Simulation summary

[transition-state theory on optB88-vdW//r2SCAN+rVV10] non-crystalline HfO2 with 6.7 surface OH groups per square nanometer, reaction HfCl4 → HfCl3* + Cl* at a full inhibitor layer of benzoic acid (bound by PhCOOH + OH* → C7H5O2* + H2O; 5.0 per nm²), less one molecule per cell,, 1.19 nm² surface unit cell, gas-phase pressure of 10 Pa (remark: not checked against measurements; from a constrained structure, not a true saddle; one patch of a glass that a learned potential made; the top may be a constrained point on the way into the layer; with estimated vibrations): log10 of the rate constant of the reaction from the adsorbed state in s⁻¹ (250 °C) = 4.3
[rev-vdW-DF2//r2SCAN+rVV10] clean TiN(100) surface, reaction [C4H7O2]* + Ru(tmm)(CO)3 → [C4H7O2]Ru(tmm)(CO)2* + CO (Ru(tmm)(CO)3 = tricarbonyl(trimethylenemethane)ruthenium) at a full inhibitor layer of butanoic acid (bound by nPrCOOH → C4H7O2* + ½ H2; 5.6 per nm²), less one molecule per cell,, 1.78 nm² of surface per supercell (remark: not checked against measurements; from a constrained structure, not a true saddle; its electronic state is in doubt): activation barrier (from the adsorbed state) = 4.78 eV